Formula & Symmetry & System & Method & Result \\
\hline
cubic ScCoRuGe & F-43m & Ru-99 Moessbauer spectrometry & DFT (r2SCAN) & Ru isomer shift relative to Ru metal -0.50 mm/s; Ru quadrupole coupling constant 0.00 mm/s \\
Y3Mg3RhCu2 & P-62m & - & DFT (r2SCAN) & principal component of the electric field gradient at the yttrium site -1.20 ×10²¹ V/m²; EFG asymmetry (Y) 0.89; principal component of the electric field gradient at the magnesium site 0.85 ×10²¹ V/m²; EFG asymmetry (Mg) 0.30; Mg quadrupolar coupling magnitude 4.08 MHz; highest nuclear quadrupole resonance frequency of magnesium 1.20 MHz \\
monoclinic Ca$_2$Zn$_2$Sb$_3$ & C2/m & - & r2SCAN+rVV10 & average Ca Bader charge 1.41 e; average Zn Bader charge 0.28 e; average Sb Bader charge -1.13 e \\
rhombohedral Be$_2$(BO$_3$)I & R-3c & - & DFT (r2SCAN) & hole effective mass m$_h$* in the (001) plane 1.4 m₀; hole effective mass along c 6.0 m₀ \\
HfNiIrGa & F-43m & - & DFT (r2SCAN) & mean Bader atomic volume of hafnium 12.1 Å3; mean Bader atomic volume of nickel 13.1 Å3; mean Bader atomic volume of iridium 21.6 Å3; mean Bader atomic volume of gallium 12.7 Å3 \\
tetragonal YNi$_4$In$_6$ & I-42m & - & DFT (r2SCAN) & mean interband ε″ (800–2500 nm) 30 \\
monoclinic Yb$_4$Mn$_2$Sn$_5$ & C2/m & Sn-119 Moessbauer spectrometry & DFT (r2SCAN) & mean isomer shift δ with respect to CaSnO$_3$ or SnO$_2$ 1.93 mm/s \\
monoclinic Cs$_2$NaTlI$_4$ & P2/m & - & r2SCAN shifted to the HSE06 gap + spin-orbit coupling & index of refraction at 589 nm almost perpendicular to the ab-plane 1.96; refractive index n along [010] at λ = 589 nm 1.98; n (λ = 589 nm, E at 7° to a) 1.99 \\